Calculated properties

Crystal, Space group, Case, Theory, Result
MgCdZn2O4, P3m1, "neutral Vac_Mg, calculated in a cell of 32 atoms", DFT-PBEsol, mean outward NN displacement Δr around the defect 0.202 Å; largest displacement of a host atom 0.209 Å
NiCu2, I4/mmm, "(001) surface, 21.1 Å film", DFT-PBE, electron work function 4.6 eV